Computed values

Calculations on N3NbSr2 (Cmc21) with DFT-r2SCAN yield an electron Frohlich coupling of 1.64, an electron polaron binding of 99 meV, an electron polaron mass of 1.3 m_e, a hole Frohlich coupling of 3.63, a hole polaron binding of 228 meV and a hole polaron mass of 11 m_e.